DFT results

| Formula | System | Method | Remark | Result |
|---|---|---|---|---|
| GaSb (F-43m) with Mg on 6.25% of the Ga sites (1.1×10²¹ cm⁻³) | periodic array of neutral dopants, at the undoped r2SCAN+rVV10 lattice, no spin-orbit coupling | DFT-r2SCAN | not checked against measurements | position of the L conduction-band minimum relative to Ec before doping 0.195 eV; doping-induced shift of the L valley relative to the conduction band edge -0.046 eV; energy of the conduction-band valley 0.81 of the way from the zone centre to X in the undoped crystal, measured from the conduction-band edge 0.559 eV; energy shift upon doping of the conduction valley at 0.81 of the Γ–X distance, measured from the band edge -0.067 eV |
| GaSb (F-43m) with Be on 3.12% of the Ga sites (5.5×10²⁰ cm⁻³) | periodic array of neutral dopants, at the undoped r2SCAN+rVV10 lattice, no spin-orbit coupling | DFT-r2SCAN | not checked against measurements | position of the L conduction-band minimum relative to Ec before doping 0.194 eV; doping-induced shift of the L valley relative to the conduction band edge -0.037 eV; energy of the conduction-band valley 0.81 of the way from the zone centre to X in the undoped crystal, measured from the conduction-band edge 0.557 eV; energy shift upon doping of the conduction valley at 0.81 of the Γ–X distance, measured from the band edge -0.049 eV |
| AlSb (F-43m) with C replacing 3.12% of the Al atoms (5.4×10²⁰ cm⁻³) | without spin-orbit coupling, r2SCAN+rVV10 cell size and shape kept as before doping, periodically spaced neutral dopants | DFT-r2SCAN | not checked against measurements | position of the L conduction-band minimum relative to Ec before doping 0.229 eV; doping-induced shift of the L valley relative to the conduction band edge 0.016 eV; undoped-host Γ-valley offset EΓ − Ec 0.626 eV; change in Γ-valley energy upon doping, measured from the conduction band edge -0.033 eV |
| SiGe (F-43m) at 6.25% S occupancy of the Ge site (1.5×10²¹ S atoms per cm³) | long-range-ordered alloy, regularly spaced neutral dopants, constrained to the pristine r2SCAN cell, no SO coupling | LAK on r2SCAN geometries | not checked against measurements; its carriers are neither clearly free nor bound | position of the L conduction-band minimum relative to Ec before doping 0.450 eV |
| GaP (F-43m) at 6.25% Te occupancy of the P site (1.5×10²¹ Te atoms per cm³) | regularly spaced neutral dopants, constrained to the pristine r2SCAN cell, no SO coupling | HSE06 on r2SCAN geometries | not checked against measurements | position of the L conduction-band minimum relative to Ec before doping 0.238 eV; doping-induced shift of the L valley relative to the conduction band edge 0.149 eV; undoped-host Γ-valley offset EΓ − Ec 0.505 eV; change in Γ-valley energy upon doping, measured from the conduction band edge 0.245 eV |
| SiGe (F-43m) with Mn on 1.56% of the Si sites (3.7×10²⁰ cm⁻³) | ordered alloy, periodic array of neutral dopants, at the undoped r2SCAN lattice, no spin-orbit coupling | TASK on r2SCAN geometries | not checked against measurements; its carriers are neither clearly free nor bound | position of the L conduction-band minimum relative to Ec before doping 0.541 eV; doping-induced shift of the L valley relative to the conduction band edge -0.005 eV |
| ZnTe (F-43m) with Cl on 6.25% of the Te sites (1.1×10²¹ cm⁻³) | periodic array of neutral dopants, at the undoped r2SCAN+rVV10 lattice, no spin-orbit coupling | HSE06 on r2SCAN geometries | not checked against measurements | position of the L conduction-band minimum relative to Ec before doping 0.398 eV; doping-induced shift of the L valley relative to the conduction band edge 0.329 eV |
| GaSb (F-43m) with C on 3.12% of the Ga sites (5.5×10²⁰ cm⁻³) | periodic array of neutral dopants, at the undoped r2SCAN+rVV10 lattice, no spin-orbit coupling | DFT-r2SCAN | not checked against measurements; its carriers are neither clearly free nor bound | position of the L conduction-band minimum relative to Ec before doping 0.194 eV; energy of the conduction-band valley 0.81 of the way from the zone centre to X in the undoped crystal, measured from the conduction-band edge 0.557 eV |